First-principles data

| compound | symmetry | theory | result |
|---|---|---|---|
| PbHgF$_{4}$ | I4$_{1}$/amd | r2SCAN+rVV10 | static dielectric constant 16.2 |
| CaNi2Zn3 | P6/mmm | DFT-r2SCAN | theoretical density 6.36 g/cm³; energy above the convex hull of competing phases -50 meV atom⁻¹; atomisation energy per atom 2.94 eV per atom; total density of states (TDOS) at E$_{F}$ 0.50 per eV per atom |